Formula  Symmetry  System  Theory  Remark  Result
Al<sub>3</sub>Ru<sub>2</sub>  I4/mmm  N<sub>i</sub> diffusion  RPBE on rescaled r2SCAN geometries  not checked against measurements; reaching this path from the most stable site may cost more  energy barrier to diffusion parallel to the (001) plane uncorrected for zero-point vibrations 1.07 eV; activation energy for migration in the (001) plane including r2SCAN zero-point energy 1.04 eV
AlCTi<sub>2</sub>  P6<sub>3</sub>/mmc  O<sub>i</sub> diffusion  r2SCAN  not checked against measurements; reaching this path from the most stable site may cost more  energy barrier to diffusion parallel to the (001) plane uncorrected for zero-point vibrations 1.43 eV; (001) in-plane migration barrier with zero-point correction 1.42 eV
titanium aluminide (TiAl)  P4/mmm  H<sub>i</sub> diffusion  r2SCAN+rVV10 on rescaled r2SCAN geometries  not checked against measurements; run without spin, though r2SCAN would give the crystal moments  energy barrier to diffusion parallel to the (001) plane uncorrected for zero-point vibrations 0.54 eV; activation energy for migration in the (001) plane including r2SCAN zero-point energy 0.57 eV
TiAlN2  I41/amd  O migration by the interstitial mechanism, at rest O takes a site of N and pushes that atom out  RPBE on rescaled r2SCAN geometries  not checked against measurements; by separate channels that join only at a higher energy  energy barrier to diffusion parallel to the (001) plane uncorrected for zero-point vibrations 2.16 eV; activation energy for migration in the (001) plane including r2SCAN zero-point energy 2.15 eV
AlNTi<sub>2</sub>  P6<sub>3</sub>/mmc  H<sub>i</sub> diffusion  r2SCAN+rVV10 on rescaled r2SCAN geometries  not checked against measurements  energy barrier to diffusion parallel to the (001) plane uncorrected for zero-point vibrations 0.41 eV; activation energy for migration in the (001) plane including r2SCAN zero-point energy 0.43 eV
tantalum nitride (TaN)  P-6m2  C<sub>i</sub> diffusion, stable configuration: substitutional C on the N sublattice plus the ejected N atom  r2SCAN+rVV10 on rescaled r2SCAN geometries  not checked against measurements; a lower path may have been missed  energy barrier to diffusion parallel to the (001) plane uncorrected for zero-point vibrations 2.68 eV; activation energy for migration in the (001) plane including r2SCAN zero-point energy 2.61 eV
titanium (Ti)  P6<sub>3</sub>/mmc  B<sub>i</sub> diffusion  RPBE on rescaled r2SCAN geometries  the same calculation in r2SCAN missed its lab check on diffusivities  energy barrier to diffusion parallel to the (001) plane uncorrected for zero-point vibrations 1.22 eV; activation energy for migration in the (001) plane including r2SCAN zero-point energy 1.19 eV
niobium trialuminide (NbAl<sub>3</sub>)  I4/mmm  F<sub>i</sub> diffusion  r2SCAN+rVV10 on rescaled r2SCAN geometries  not checked against measurements; a lower path may have been missed; the barrier differs much at the rougher settings that chose the path  energy barrier to diffusion parallel to the (001) plane uncorrected for zero-point vibrations 0.43 eV; activation energy for migration in the (001) plane including r2SCAN zero-point energy 0.41 eV
Al<sub>3</sub>Ni<sub>2</sub>  P-3m1  O<sub>i</sub> diffusion  r2SCAN+rVV10 on rescaled r2SCAN geometries  not checked against measurements; a lower path may have been missed; reaching this path from the most stable site may cost more  energy barrier to diffusion parallel to the (001) plane uncorrected for zero-point vibrations 0.91 eV; activation energy for migration in the (001) plane including r2SCAN zero-point energy 0.91 eV
ditantalum nitride (Ta<sub>2</sub>N)  P-31m  O<sub>i</sub> diffusion  r2SCAN+rVV10 on rescaled r2SCAN geometries  not checked against measurements  energy barrier to diffusion parallel to the (001) plane uncorrected for zero-point vibrations 1.30 eV; activation energy for migration in the (001) plane including r2SCAN zero-point energy 1.28 eV
titanium diboride (TiB<sub>2</sub>)  P6/mmm  H<sub>i</sub> diffusion  PBEsol on rescaled r2SCAN geometries  not checked against measurements  energy barrier to diffusion parallel to the (001) plane uncorrected for zero-point vibrations 0.55 eV; activation energy for migration in the (001) plane including r2SCAN zero-point energy 0.53 eV
titanium trialuminide (TiAl<sub>3</sub>)  I4/mmm  C<sub>i</sub> diffusion  PBEsol on rescaled r2SCAN geometries  not checked against measurements  energy barrier to diffusion parallel to the (001) plane uncorrected for zero-point vibrations 2.11 eV; activation energy for migration in the (001) plane including r2SCAN zero-point energy 2.06 eV